compound, system, method, remark, result
Si(110) surface with all other sites capped by H, "band of the symmetric B-Cl stretch of Cl bonded to B (mixed with the motion of the slab's own bonds; Si-B stretch of B bonded to two Cl and Si; the lower in wavenumber of 2 such; one mode per cell) at the reacting site after the step BCl3(g) → BCl2* + Cl* (at two bonded surface atoms (bare Si and bare Si)), 1.3 nm² cell", r2SCAN+rVV10, "the product may have lower forms; less sure, as it couples to atoms that were held", harmonic wavenumber 434 cm^-1; harmonic wavenumber after deuteration (H → D) 434 cm^-1
a-In–Ga–Zn–O with cation ratio In:Ga:Zn = 3:1:1, "O atom (bonded to 2 In and 1 Ga; 3.92 Å from the defect) at interstitial H (charge -1; as a hydroxyl; nearest metals Zn at 2.3 Å, In at 2.4 Å, In at 2.5 Å, In at 3.0 Å and In at 3.2 Å)", HSE06 on r2SCAN geometries, "such values missed their lab check; a learned potential made the glass; it may ionize in a larger cell; metals trap two of the electrons, and in HSE06 such forms are almost never as stable as charge +1", ¹⁷O C_Q 5.17 MHz
"SiO2(101) (α-cristobalite, 4.9 single silanols/nm²)", "band of the O-H stretch of weakly hydrogen-bonded OH bonded to Ga and Si (one mode per cell) at the reacting site before the step Ga-O-H* + HfCl4 → Ga-O-HfCl3* + HCl (earlier: GaMe3 binds at O-H and loses Me as CH4, then H2O replaces the grafted group's Me with OH, releasing CH4 (twice)), 1.6 nm² cell", GGA-PBEsol, such values missed their lab check in r2SCAN+rVV10; another conformer than in r2SCAN+rVV10, harmonic wavenumber 3160 cm^-1
a-In–Ga–Zn–O with cation ratio In:Ga:Zn = 1:3:2, "In atom (bonded to 5 O; to 6 O without the defect; 3.82 Å from the defect) at an O vacancy holding two H (charge 0; as two H on metals; the missing O was bonded to 1 Ga and 3 Zn; nearest metals Zn at 1.7 Å, Zn at 2.0 Å, Ga at 2.3 Å, Zn at 2.9 Å and Ga at 3.2 Å)", HSE06 on r2SCAN geometries, "such values missed their lab check, which had only other elements; a learned potential made the glass", C_Q(¹¹⁵In) 233 MHz
reaction Rh(Me-amd)(CO)2* → Rh(Me-amd)(CO)* + CO* on Rh(111) precovered with 1.9 Me-amd per nm², "1.57 nm² cell, Me-amd: N,N'-dimethylacetamidinate", harmonic transition-state theory on RPBE//rev-vdW-DF2, "may be too fast, as any rise to the separated fragments isn't counted", "log10(k_f/s⁻¹) at 200 °C 13.0; log10(k_f/s⁻¹) at 300 °C 13.1; log10(k_f/s⁻¹) at 400 °C 13.1; log₁₀ of the reaction probability per gas-surface collision at 300 °C, without blocking by the layer -7.3"
the reaction CH2CNHCH2* → CH2CNHCH* + H* on Ni(111), -, optB88-vdW//rev-vdW-DF2, not checked against measurements, ΔE_r (each adsorbed species calculated separately) 0.00 eV
elementary step CH3CH2I* → CH2CH2I* + H* on CH2CHCHCH2-covered Ru(0001) with 2.0 preadsorbed CH2CHCHCH2 per nm², 1.02 nm² cell, RPBE//rev-vdW-DF2, the saddle is mainly another motion than the bond's breaking; the clean surface's value is doubtful; further bonds break past the saddle; the top lies below the separated reactants or products, "transition-state energy relative to that on the clean surface, both referenced to the gas phase 0.33 eV"
DMAS/bare ZrN(100), "coverage 0.73 per nm², intact", vdW-DF2, -, shortest adsorbate–surface Si–N distance 1.78 Å
a-In–Ga–Zn–O with cation ratio In:Ga:Zn = 2:1:2, "O atom (of a hydroxyl; neighbours Zn at 2.06 Å (which has 4 O), In at 2.17 Å (6 O), In at 2.36 Å (4 O); H at 0.993 Å; 0.99 Å from the defect) at interstitial H (charge -1; as a hydroxyl; nearest metals In at 2.6 Å, Zn at 2.6 Å, Zn at 2.6 Å, In at 2.7 Å and In at 2.8 Å)", LAK on r2SCAN geometries, "such values missed their lab check; a learned potential made the glass; it may ionize in a larger cell; metals trap two of the electrons, and in HSE06 such forms are almost never as stable as charge +1", ¹⁷O C_Q -4.94 MHz; EFG asymmetry parameter η 0.58
clean monoclinic HfO2(001) substrate after F2 adsorption, "coverage 0.95 per nm², reacted: split into 2 × F (on Hf), 1 F-F bond opened", HSE06-D3//r2SCAN+rVV10, "not checked against measurements; the surface is metastable, as it has a lower form", "energy of reactive adsorption from the gas phase, negative for exothermic adsorption -6.57 eV"
an intermediate of the gas-phase ligand exchange Ti(CH3)Cl3 + Al(C2H5)3 → Ti(C2H5)(CH3)Cl2 + Al(C2H5)2Cl, "singlet, with both the old and the new bonds", PBE0-D3(BJ)//ωB97X-D3(BJ), not checked against measurements, relative enthalpy at 298 K (vs. separated reactants) -47.9 kJ mol⁻¹
unsupported (010) nanosheet comprising 6 cationic layers of orthorhombic Pca21-Hf0.5Zr0.5O2, "polar axis c, Hf and Zr in alternate planes, with 2 × (O replaced by 2 F) on each face per 27 Å² cell", PBEsol on r2SCAN+rVV10 geometries, not checked against measurements; the bare film is only metastable; it may have no barrier to the lower form; only metastable, "reaction energy relative to the bare film per O replaced by 2 F, consuming HF and releasing H2O (negative if favorable) -2.313 eV"